Calculated properties

At the PBEsol level, SnGe4Se3Te2 [I4mm] shows a calculated band gap of 0.2 eV.
According to LDA, LaAu4Al3 [#123] (lattice fixed to that of LaAu4Ga3) has a calculated band gap of 0.0 eV.
According to HSE06, AgSO3 [P21/m] has a calculated band gap of 2.4 eV.
At the PBEsol level, lead zirconate [#38] shows a calculated band gap of 2.6 eV.
According to PBEsol, BaCa5Ir2O12 [P1] has a max. atomic spin moment ms of 1.136 Bohr magnetons.
At the PBEsol level, A-type scandium oxide shows a static εr of 26. When Sc2O3 (bixbyite, Ia-3) is measured, the static permittivity is 14.
According to TASK, HP1-silicon disulfide (applied [010]–[100] shear of +3.6%) has a CBM effective mass of 0.75 m_0.
According to r²SCAN+D3(BJ), Be2F3I [#8] (+1.5% strain along [010], no Poisson relaxation) has a strain energy of 1.124 meV/atom and a uniaxial stress σ (positive in tension) of 1.660 GPa.
At the SevenNet-l3i5 (machine-learned potential) level, Y4PtGa3 [#44] shows a volume of 24 Å3/atom.
According to PBEsol, cubic potassium zinc fluoride ((110)-plane biaxial strain: +2.4%, cell clamped out of plane) has a strain energy of 6.987 meV/atom and a mean in-plane stress σ∥ (positive = tensile) of 3.909 GPa.
At the HSE06 level, Cu4CdHgSn2Te8 [#38] (pressure: 8 GPa) shows a calculated smallest valence-to-conduction band gap at the same k-point of 0.637 eV.
According to HSE06, Cu2PdSn [#160] (pressure: 2.5 GPa) has a calculated band gap of 0.0 eV.
According to HSE06, V2MoO8 [#12] (pressure: 8 GPa) has a calculated band gap of 0.9 eV.
At the N12 level, SrLaZn2Si2 [P-3m1] shows a mean density of states in a window of roughly ±0.4 eV centred on EF of 0.441 states/eV per atom.
At the vdW-DF2 level, Mo3Co2Cu3 [#155] (lattice fixed to that of Mo3Ir2Cu3) shows a calculated band gap of 0.0 eV.
According to r²SCAN, YFeCd5 [#123] (under biaxial strain of -0.8% in the (110) plane) (remark: not the ground state) has a mean density of states in a window of roughly ±0.4 eV centred on EF of 0.603 states/eV per atom and a max. atomic spin moment ms of 2.850 Bohr magnetons.
According to r²SCAN, CdCu2I4 [#121] has an elastic stiffness coefficient c13 of 16.33 GPa, an elastic stiffness coefficient c33 of 26.80 GPa, an elastic stiffness coefficient c44 of 12.34 GPa, a Poisson's ratio (Voigt–Reuss–Hill average) of 0.300, a polycrystalline longitudinal sound velocity of 2.536 km s⁻¹ and a vt (polycrystal) of 1.355 km s⁻¹.
According to LDA, Pb2Zn2SSe3 [#156] (remark: doubtful: it includes the strain energy of another functional's geometry) has a formation energy per atom of -0.4 eV atom⁻¹.
According to HISS, Ag2CuIn2 [I4/mmm] has a mean density of states in a window of roughly ±0.2 eV centred on EF of 0.257 states/eV per atom.
According to r²SCAN, Pt2Al3 [P-3m1] (+2% uniaxial strain along [11-20]) has a mean density of states in a window of roughly ±0.2 eV centred on EF of 0.168 states/eV per atom, a strain energy of 4.082 meV/atom and a uniaxial stress σ (positive in tension) of 4.150 GPa.
At the r²SCAN level, Sc2GeTe [#164] shows a formation energy per atom of -1.1 eV atom⁻¹.
According to vdW-DF, tin disulfide [#166] (under biaxial strain of +1.5% in the (10-10) plane) has a calculated band gap of 1.3 eV. As measured, unstrained SnS2 (2H, P-3m1) has a band gap of 2.2 eV (indirect).
At the r²SCAN level, Na6O2ClBr [#65] shows a calculated band gap of 2.6 eV.
According to PBEsol, Cu2In5GaP4S4 [I-42m] has a volume of 22 Å3/atom.
At the r²SCAN+D3(BJ) level, In4Se5S3 [Cm] (Cm order with 44% unlike pairs) shows a calculated smallest valence-to-conduction band gap at the same k-point of 0.555 eV.
According to MACE-MPA-0+D3(BJ) (machine-learned potential), C4H9NO4S [#7] has a formation energy per atom of -0.8 eV atom⁻¹.
At the HSE06 level, UNi2Ge2 [#139] ((100)-plane biaxial strain: +3%, cell clamped out of plane) shows a calculated band gap of 0.0 eV. When unstrained UNi2Ge2 (ThCr2Si2 type, I4/mmm) is measured, the band gap is 0 eV (a metal, no gap).
According to rev-vdW-DF2, AsSeCl [P21/m] has a volume of 24 Å3/atom.
At the rVV10 level, HfRh4In2Si [P4/mmm] (+1% biaxial strain in the (001) plane) shows a mean density of states in a window of roughly ±0.2 eV centred on EF of 0.556 states/eV per atom.
According to HSE06, Ag2CoSnS4 [I-4] has a calculated band gap of 2.0 eV.
According to r²SCAN, Ba2Y2O5 [#12] (lattice fixed to that of Ba2Sc2O5) has a median energy of optical transitions of 9.302 eV.
At the SCAN level, Cs3RbI4 [#229] shows a volume of 47 Å3/atom.